DFT results

strontium calcium molybdenum oxide (SrCaMoO5) [P1] was studied in r2SCAN meta-GGA, where its electron effective mass equals 4.04 m₀.
Within DFT-LDA, niobium vanadium bromide (NbVBr6) [P-31m] is found to have a net spin moment of 0.18 μB/atom.
Within WC, TiIn [P4/mmm] is found to have a mean density of states in a window of roughly ±0.2 eV centred on E_F of 1.307 states/eV per atom and a mean carrier speed at the Fermi energy of 2.705 10⁵ m/s.
Hg7Al intermetallic [Fm-3m] (same cell size and shape as Au7Al) was studied in mBEEF (remark: doubtful), where its mean density of states in a window of roughly ±0.2 eV centred on E_F equals 0.247 states/eV per atom.
Within PBEsol+SOC, VCo2 [Immm] is found to have a computed bandgap of 0.00 eV.
Within PBEsol+DMFT, yttrium nickel phosphide (YNi2P2) [P4/nmm] is found to have a largest lasting magnetic moment of any d shell in the paramagnetic regime of 0.048 μ_B, a max. instantaneous d moment of 0.998 μ_B and a quasiparticle mass renormalization of 1.174.
Within HSE06 hybrid DFT, Ca2GaNbO6 [I4/m] (on the lattice of Sr2GaNbO6) is found to have an average nearest-neighbour interatomic distance of 2.088 Å and a mean distance d_avg of the 12 nearest atoms from the Ca site of 2.797 Å.
Within MACE-MPA-0+D3(BJ) (machine-learned potential), ordered Cd0.2Hg0.2Zn0.6Se [Imm2] ((001) plane strained biaxially by +1%) is found to have a V/N of 25.4 A^3/atom.
Ni2CuIn [P4/mmm] was studied in HSE06 hybrid DFT (remark: doubtful), where its mean carrier speed at the Fermi energy equals 6.686 10⁵ m/s.
palladium tin selenide (PdSnSe4) [C2/m] (starting from the C2/m structure) was studied in r2SCAN meta-GGA (remark: doubtful: the gap is so narrow that the bands may be crossed or inverted), where its computed bandgap equals 0.14 eV.
yttrium gold boride (YAu3B2) [P6/mmm] was studied in SevenNet-0 (machine-learned potential), where its Hill shear modulus equals 20.77 GPa, its aggregate Young's modulus Y (VRH) equals 60.40 GPa, its single-crystal elastic constant C11 equals 241.6 GPa, its single-crystal elastic constant C12 equals 224.2 GPa, its single-crystal elastic constant C13 equals 195.6 GPa and its single-crystal elastic constant C33 equals 261.9 GPa.
Mg3ZnHg2S4Se2 [P1] was studied in GGA-PBEsol, where its V/N equals 23.9 A^3/atom.
ordered LiMg0.5Cd0.5Sb [P-4m2] was studied in r2SCAN meta-GGA (remark: without LO-TO splitting), where its highest phonon wavenumber at q = 0 (without LO–TO splitting) equals 327 cm^-1.
molybdenum tin platinum selenide (MoSnPt3Se10) [P3m1] was studied in optB88-vdW (remark: doubtful: it includes the strain energy of another functional's geometry), where its ΔE_f equals -0.33 eV atom⁻¹.
Within PBEsol+U+SOC, MnGe4Se5 [I4] (remark: not the ground state; doubtful: the gap is so narrow that the bands may be inverted) is found to have a directional harmonic mean hole mass ⟨1/m_h*⟩⁻¹ of 0.117 m₀.
ruthenium oxide (RuO4) [C2/c] ((100) plane strained biaxially by -3%) was studied in GW (G0W0 from r2SCAN), where its computed bandgap equals 4.62 eV.
Cu7Tl intermetallic [Fm-3m] was studied in PET-OMAD-S (machine-learned potential), where its bulk elastic modulus equals 143 GPa.
Cd2OSe [I-42d] (at 2 GPa) was studied in HSE06 hybrid DFT, where its volumetric change equals -2.527 %.
zinc gallium nitride (Zn4Ga2N) [I41/amd] (same cell size and shape as Mg4Ga2N) was studied in r2SCAN meta-GGA, where its mean density of states in a window of roughly ±0.4 eV centred on E_F equals 0.242 states/eV per atom.
BaPb intermetallic [P-1] was studied in r2SCAN meta-GGA, where its crystal density equals 7.463 g/cm³, its average nearest-neighbour interatomic distance equals 3.404 Å, its cell length a equals 6.389 Å, its lattice parameter b equals 7.383 Å, its lattice constant c equals 7.387 Å and its mean distance d_avg of the 2 nearest atoms from the Pb site equals 3.268 Å.
Within HSE06+D3(BJ), Ti3S2SeTe3 [R3] is found to have a mean density of states in a window of roughly ±0.2 eV centred on E_F of 0.235 states/eV per atom.
zinc indium gallium germanide (Zn2In2GaGe) [P-1] (P-1 ordering, 33% unlike pairs) was studied in r2SCAN+SOC, where its mean density of states in a window of roughly ±0.4 eV centred on E_F equals 0.333 states/eV per atom.
La2Ni4Sb2CN [C2/m] ([010] axis strained uniaxially by +0.75%) was studied in HSE06 hybrid DFT, where its computed bandgap equals 0.00 eV.
Within GGA-PBEsol, rubidium potassium gold phosphide (RbKAuP) [P21/m] is found to have an electron effective mass of 0.29 m₀.